{"compound": "CoCu", "space_group": "P-6m2", "system": "(11-20) surface, 7.4 Å film", "method": "DFT (PBE)", "remark": "doubtful: it includes the strain energy of another functional's geometry", "surface formation energy [J/m2]": 2.41}
{"compound": "PbCdSe2", "space_group": "Pmn2_1", "method": "DFT (PBEsol)", "transverse wave speed cT in a polycrystalline solid [km s⁻¹]": 1.501, "Debye temperature from elastic wave velocities [K]": 169.0}
{"compound": "Bi2S3", "space_group": "R-3m", "system": "nanosheet, thickness 1 layer", "method": "rev-vdW-DF2", "electron affinity (EA) [eV]": 5.50}
{"compound": "AgSe3", "space_group": "Im-3m", "method": "DFT (PBE)", "atomic volume [A^3/atom]": 21.6}